Computed values

At the optB88-vdW//rev-vdW-DF2 level, the reaction cyclo[CCCCHCH]* → CCHCHCC* on Al-terminated D023-ZrAl3(110) (remark: the same calculation in rev-vdW-DF2 missed its lab check) shows an activation barrier from the adsorbed reactant of 0.86 eV. At the optB88-vdW//rev-vdW-DF2 level, CH2CH(O)CCH* dissociation to CHCCH(CH)O* + H* at the (100) surface of iridium (remark: the same calculation in rev-vdW-DF2 missed its lab check) shows an activation barrier from the adsorbed reactant of 0.53 eV. According to optB88-vdW//rev-vdW-DF2, the reaction Ru(CH2CHCH2)2(cod)* → Ru(CH2CHCH2)2* + cod* on Ru(0001) precovered with 7.5 CO per nm² (1.59 nm² cell, cod: 1,5-cyclooctadiene) (remark: the same calculation in rev-vdW-DF2 missed its lab check on clean surfaces' barriers; only an estimate, as no saddle converged) has an activation barrier from the adsorbed reactant of 2.54 eV and an energy of the transition state relative to the gas-phase reactant of 0.82 eV. According to rev-vdW-DF2, the reaction SiHCl3* → SiCl3* + H* on Ni/Si-terminated NiSi(111) precovered with 1.3 iPr-amd per nm² (1.54 nm² cell, iPr-amd: N,N'-diisopropylacetamidinate) (remark: this method missed its lab check on clean surfaces' barriers; the layer rearranges into a higher form than its reference, and a lower one may exist) has an activation barrier from the adsorbed reactant of 0.53 eV and an energy of the transition state relative to the gas-phase reactant of 0.05 eV. At the optB88-vdW//rev-vdW-DF2 level, the surface reaction SiH3SiHSiH3(a) → SiH3SiH(a) + SiH3(a) on (Sc,Si)-terminated ScSi(010) in the c < a < b axis convention (remark: the same calculation in rev-vdW-DF2 missed its lab check) shows an activation barrier from the adsorbed reactant of 0.42 eV. According to r²SCAN+rVV10//rev-vdW-DF2, the reaction SiH3N(CH3)2* → N(CH3)2* + SiH3* on Si-terminated CoSi2(111) precovered with 2.7 Me-amd per nm² (1.49 nm² cell, Me-amd: N,N'-dimethylacetamidinate) (remark: the same calculation in rev-vdW-DF2 missed its lab check on clean surfaces' barriers; an adsorbed state may be short-lived; the layer has a lower arrangement that the search missed; the layer rearranges into a higher form than its reference, and a lower one may exist; only an estimate, as no saddle converged) has an activation barrier from the adsorbed reactant of 1.09 eV. According to RPBE//rev-vdW-DF2, CH2CHC* → CHCHC* + H* on Al/Cu-terminated θ-CuAl2(101) (remark: the surface itself rearranges) has an activation barrier from the adsorbed reactant of 1.29 eV. At the optB88-vdW//rev-vdW-DF2 level, decomposition of AlH(CH3)2* to Al(CH3)2* + H* on Al/Ni-terminated NiAl(110) preloaded with 3.0 (EtCp)/nm² (1.64 nm² cell) (remark: the same calculation in rev-vdW-DF2 missed its lab check on clean surfaces' barriers; the layer rearranges into a higher form than its reference, and a lower one may exist) shows an activation barrier from the adsorbed reactant of 0.20 eV and a reverse activation barrier from the separately adsorbed products of 0.04 eV. According to r²SCAN+rVV10//rev-vdW-DF2, CH2CF2* dissociation to CHCF2* + H* at the (100) surface of rhodium (remark: the same calculation in rev-vdW-DF2 missed its lab check) has an activation barrier from the adsorbed reactant of 0.45 eV and an energy of the transition state relative to the gas-phase reactant of -1.24 eV. At the RPBE//rev-vdW-DF2 level, H abstraction from SiH4* forming SiH3* and H* on Mo(321) functionalized with 1.8 acac per nm² (1.67 nm² cell, acac: acetylacetonate) (remark: an adsorbed state may be short-lived; it may split as it lands; the layer has a lower arrangement that the search missed) shows an activation barrier from the adsorbed reactant of 0.03 eV. At the RPBE//rev-vdW-DF2 level, the elementary step SiH3Cl* → SiH3* + Cl* on Si-terminated MoSi2(112) (tetragonal phase) at an initial Cl* coverage of 8.1 nm⁻² (1.24 nm² cell) (remark: the surface itself rearranges; the layer has a lower arrangement that the search missed; may include a further rebuilding of the surface; the reactant is unbound in this method, so this means little) shows an activation barrier from the adsorbed reactant of 3.22 eV. According to optB88-vdW//rev-vdW-DF2, the reaction Hdmap* → dmap* + H* on Al/Cu-terminated η2-CuAl(001) (axes b < c < a) (Hdmap: 1-dimethylamino-2-propanol, dmap: 1-dimethylamino-2-propoxide) (remark: the same calculation in rev-vdW-DF2 missed its lab check) has an activation barrier from the adsorbed reactant of 0.22 eV and an energy of the transition state relative to the gas-phase reactant of -1.38 eV. According to RPBE//rev-vdW-DF2, the reaction RhCl(CO)* → RhCl* + CO* on Si-terminated MnP-type RhSi(011) (axes b < a < c) precovered with 3.8 Cl per nm² (1.58 nm² cell) (remark: the barrier may be too high, as the path starts above the reactants' lowest state; the saddle has no imaginary mode on a rigid slab) has an activation barrier from the adsorbed reactant of 1.06 eV and a reverse activation barrier from the separately adsorbed products of 0.68 eV. According to r²SCAN+rVV10//rev-vdW-DF2, Hf(NH)F2* → HfNF2* + H* on Hf/N-terminated HfN(100) (remark: the same calculation in rev-vdW-DF2 missed its lab check; the barrier may be too low, as DFT didn't follow the whole path) has an activation barrier from the adsorbed reactant of 0.93 eV. According to optB88-vdW//rev-vdW-DF2, the reaction Al(CH3)2Cl* → Al(CH3)Cl* + CH3* on Al-terminated RuAl(100) precovered with 2.5 (EtCp) per nm² (1.61 nm² cell) (remark: the same calculation in rev-vdW-DF2 missed its lab check on clean surfaces' barriers; the barrier may be too high, as the path starts above the reactants' lowest state; the saddle has no imaginary mode on a rigid slab; the layer rearranges into a higher form than its reference, and a lower one may exist; the search may have missed a lower arrangement of the layer) has an activation barrier from the adsorbed reactant of 0.85 eV and an energy of the transition state relative to the gas-phase reactant of -0.05 eV. According to optB88-vdW//rev-vdW-DF2, the reaction Ta(CH3OH)(CH3O)(NH2)* → Ta(CH3O)(NH2)* + CH3OH* on N-terminated ε-TaN(10-11) (remark: the same calculation in rev-vdW-DF2 missed its lab check) has an activation barrier from the adsorbed reactant of 0.61 eV. At the optB88-vdW//rev-vdW-DF2 level, IrF6(ad) → IrF5(ad) + F(ad) on Al/Ir-terminated IrAl(110) precovered with CH3CH(CH2)CH3 at 2.9 × 10¹⁴ cm⁻² (1.02 nm² cell) (remark: the same calculation in rev-vdW-DF2 missed its lab check on clean surfaces' barriers) shows an activation barrier from the adsorbed reactant of 0.13 eV. At the rev-vdW-DF2 level, the elementary step WCl5* → WCl4* + Cl* on tetragonal WSi2(112) (Si termination) with N(CH3)2 pre-adsorbed at 3.2 per nm² (1.24 nm² cell) (remark: this method missed its lab check on clean surfaces' barriers; only an estimate, as no saddle converged) shows an activation barrier from the adsorbed reactant of 0.13 eV, an energy of the transition state relative to the gas-phase reactant of -1.83 eV and an energy of the transition state less that on the clean surface, both relative to the gas of 0.97 eV. According to rev-vdW-DF2, the reaction SiH2Cl2* → SiHCl2* + H* on Si-terminated Mo3Si(110) precovered with 3.7 PF3 per nm² (1.35 nm² cell) (remark: this method missed its lab check on clean surfaces' barriers; the layer rearranges into a higher form than its reference, and a lower one may exist; an adsorbed state may be short-lived) has an activation barrier from the adsorbed reactant of 0.12 eV. According to r²SCAN+rVV10//rev-vdW-DF2, cleavage of SiH2I2* into SiH2I* and I* on CsCl-structured RuSi(110) with Ru/Si termination and 12.3 preadsorbed F per nm² (0.97 nm² cell) (remark: the same calculation in rev-vdW-DF2 missed its lab check on clean surfaces' barriers; the surface itself rearranges; the layer rearranges into a lower form than its reference; an adsorbed state may be short-lived; it may split as it lands; the layer has a lower arrangement that the search missed; counts from the reactant's rearranged layer; the top may be too high, as its layer is in a higher form than the reactant's; may include a further rebuilding of the surface; only an estimate, as no saddle converged; further bonds break past the saddle) has an activation barrier from the adsorbed reactant of 1.47 eV. According to r²SCAN+rVV10//rev-vdW-DF2, CH3CH(CH3)OH* dissociation to CH3CH(CH3)O* + H* at the (111) surface of platinum (remark: the same calculation in rev-vdW-DF2 missed its lab check) has an activation barrier from the adsorbed reactant of 0.83 eV and an energy of the transition state relative to the gas-phase reactant of -0.12 eV. At the r²SCAN+rVV10//rev-vdW-DF2 level, the elementary step SiH4* → SiH3* + H* on δ-phase Ni2Si(100) in the b < a < c axis setting (Ni termination) with Cl pre-adsorbed at 5.7 per nm² (1.05 nm² cell) (remark: the same calculation in rev-vdW-DF2 missed its lab check on clean surfaces' barriers) shows an activation barrier from the adsorbed reactant of 0.35 eV, a reverse activation barrier from the separately adsorbed products of 0.55 eV, an energy of the transition state relative to the gas-phase reactant of -1.39 eV and an energy of the transition state less that on the clean surface, both relative to the gas of 0.47 eV. At the r²SCAN+rVV10//rev-vdW-DF2 level, the reaction CH3Br* → CH3* + Br* on Mo/N-terminated β-Mo2N(001) (remark: the same calculation in rev-vdW-DF2 missed its lab check; a structure isn't fully relaxed; may include the slab's own magnetism) shows an activation barrier from the adsorbed reactant of 0.10 eV and an energy of the transition state relative to the gas-phase reactant of -0.84 eV. According to r²SCAN+rVV10//rev-vdW-DF2, the reaction ScCp2Cl* → Sc(cyclo[CCHCHCHCH])CpCl* + H* on Al/Sc-terminated Al3Sc(111) precovered with 10.3 Sc per nm² (2.03 nm² cell) (remark: the same calculation in rev-vdW-DF2 missed its lab check on clean surfaces' barriers; the program warned about an electronic state; an adsorbed state may be short-lived; it may split as it lands; the surface itself rearranges) has an activation barrier from the adsorbed reactant of 0.13 eV. According to r²SCAN+rVV10//rev-vdW-DF2, Co(CO)3(NO)* → Co(CO)3* + NO* on the Co/Si-terminated CoSi(100) surface with 20.5 preadsorbed Co atoms/nm² (1.17 nm² cell) (remark: the same calculation in rev-vdW-DF2 missed its lab check on clean surfaces' barriers; the energy of spin polarization is rev-vdW-DF2's; an adsorbed state may be short-lived; it may split as it lands; the slab's lower magnetic state isn't used) has an activation barrier from the adsorbed reactant of 0.20 eV. According to rev-vdW-DF2, the reaction TaF5* → TaF4* + F* on Al-terminated Al3Ta(110) precovered with 5.0 C2H5 per nm² (1.4 nm² cell) (remark: this method missed its lab check on clean surfaces' barriers; the layer rearranges into a higher form than its reference, and a lower one may exist) has an activation barrier from the adsorbed reactant of 0.16 eV, an energy of the transition state relative to the gas-phase reactant of -0.53 eV and an energy of the transition state less that on the clean surface, both relative to the gas of 1.57 eV. At the optB88-vdW//rev-vdW-DF2 level, Cl transfer to the surface (SiH2Cl2* → SiH2Cl* + Cl*) on the Si-terminated NbSi2(10-12) slab with a preadsorbed Nb layer of 16.9 atoms nm⁻² (1.53 nm² cell) (remark: the same calculation in rev-vdW-DF2 missed its lab check on clean surfaces' barriers; the surface itself rearranges; an adsorbed state may be short-lived; it may split as it lands; the layer has a lower arrangement that the search missed; the layer is metastable; further bonds break past the saddle) shows an activation barrier from the adsorbed reactant of 0.01 eV. According to rev-vdW-DF2, SiBr2CH3* dissociation to CH3* + SiBr2* on Mo5Si3(110)-Si (remark: this method missed its lab check) has an activation barrier from the adsorbed reactant of 1.21 eV.